Calculated properties

A neutral O-site vacancy (6-fold site) in trigonal Ta$_2$SrBa$_3$O$_9$ (P$\bar{3}$m1) (30-atom supercell, referenced to the pure elements) was studied in DFT (LDA), where its defect formation energy equals 6.63 eV. Within PET-OMAD-S (machine-learned potential), a neutral Ti-site vacancy (site 1 of 3) in trigonal Ti$_5$ZrN$_6$ (P$\bar{3}$m1) (48-atom supercell, referenced to the pure elements) is found to have a defect formation energy of 4.06 eV.